Computed values

Mo(110) under 3% of biaxial compression was studied in r2SCAN+rVV10, where its d-band centre of top-layer Mo with respect to E_F equals -0.26 eV.